With DFT-r2SCAN, we obtain for CsAg(BF4)2 (space group R-3, rhombohedral) an average Bader charge of Cs of 0.96 e, an average Bader charge of Ag of 0.86 e, an average Bader charge of B of 2.52 e and an average Bader charge of F of -0.86 e.
Calculations on Li13Si4 (space group Pbam, orthorhombic) with DFT-r2SCAN yield an average Bader charge of Li of 0.84 e and an average Bader charge of Si of -2.74 e.
With r²SCAN+rVV10, we obtain for C28H24HgN2O2S2 (space group P-1, triclinic) an average Bader charge of N of -1.32 e, an average Bader charge of H of 0.09 e, an average Bader charge of Hg of 0.61 e, an average Bader charge of C of 0.10 e, an average Bader charge of O of -1.26 e and an average Bader charge of S of -0.21 e.
Calculations on Fe3Ta2Se8 (space group Pbam, orthorhombic) with DFT-r2SCAN yield an average Bader charge of Fe of 0.67 e, an average Bader charge of Ta of 1.70 e and an average Bader charge of Se of -0.68 e.